pyrite-type CdSe2 by r2SCAN meta-GGA → electronic permittivity 8.88